Task: estimate the mBEEF result for calcium aluminum fluoride (Ca₂AlF₈) in C2/m (remark: doubtful: it includes the strain energy of another functional's geometry).
Answer: heat of formation -3.63 eV per atom

Q: What does GGA-PBEsol give for ordered HgSe₀.₁₂₅Te₀.₈₇₅ in P4̄2m?
A: The bulk modulus B is 43 GPa.

Q: What does EAM (force field) give for a (101) slab of Ta₈Mo intermetallic in I4/mmm (d_slab = 12.3 Å)?
A: The surface formation energy is 2.44 J/m².

Task: estimate the r²SCAN result for magnesium vanadium germanide (MgVGe) in P4/nmm.
Answer: lattice parameter along the a axis 3.827 Å and c 6.804 Å

Q: What does r²SCAN give for a (110) slab of Sc₄ZrNi₅ intermetallic in P4/mmm (d_slab = 6.6 Å)?
A: The electron work function is 3.60 eV.

Q: What does SCAN0 give for a neutral O vacancy (site 3 of 3) in Fe2P2O7 in C2/m (33-atom cell)?
A: The net spin magnetization integrated over the cell is 24 μB.

Task: estimate the mBEEF result for ordered In₀.₆Ga₀.₄As in C2 (remark: doubtful: it includes the strain energy of another functional's geometry).
Answer: heat of formation -0.36 eV per atom

Task: estimate the SG4 result for a (110) slab of CuGa₂AsSe₂ in Cmc2₁ (d_slab = 11.9 Å).
Answer: E_vac − E_CBM 3.97 eV